Simulation summary

formula; symmetry; case; theory; remark; result
monoclinic hafnium oxide; P21/c; defect pair of a Sn dopant on a Hf site and a Sn dopant on a Hf site, in its lowest form at each charge; HSE06; "the supercell may bias an open shell's anisotropy; not checked against measurements"; "lowest principal value of the defect elastic dipole, q = +1, Fermi energy at the valence-band maximum (expansion positive) -4.0 eV; intermediate principal value of the elastic dipole tensor (positive = expansive) for charge state +1, Fermi level at the VBM 2.1 eV; P_max(q = +1, E_F = E_VBM), largest eigenvalue of the elastic dipole tensor (positive = expansion) 6.6 eV"
amorphous In-Ga-Zn oxide (In:Ga:Zn = 2:1:3); -; "O atom (bonded to 2 In and 1 Ga; 2.81 Å from the defect) at an O vacancy holding one H (charge +1; as H on metal; the missing O was bonded to 2 In and 2 Zn; nearest metals Zn at 2.0 Å, In at 2.3 Å, In at 2.3 Å, Zn at 3.0 Å and Zn at 3.1 Å)"; r²SCAN; "not checked against measurements; a learned potential made the glass; without the cell's charged background, about 0.2 eV higher per unit of positive charge; with the core hole its sign may differ"; "initial-state O 1s binding energy relative to the average for oxygen in the defect-free film 0.05 eV; defect-induced initial-state shift in the O 1s binding energy of the same atom 0.25 eV"